Computed values

* HfO<sub>2</sub> (Pca2<sub>1</sub>, No. 29), strontium dopant on a hafnium site neighboring an oxygen vacancy, charge +1, spin 1/2, on the O site with 3 Hf at a mean 2.10 Å, about C1 symmetry, nucleus: Sr with 7 O at 2.30 to 2.72 Å, part of the defect, 2.67 Å from the atom with the most spin: hybrid DFT (HSE06) (remark: this charge is never the stable one; the electron may be partly the host's own) quadrupole coupling eQVzz/h of ⁸⁷Sr -123 MHz, field-gradient asymmetry η 0.52, net spin on the atom (in its Voronoi cell) 0.007 electrons, net p spin on the atom (in its PAW sphere) 0.003 electrons, net d spin on the atom (in its PAW sphere) 0.004 electrons, net f spin on the atom (in its PAW sphere) 0.001 electrons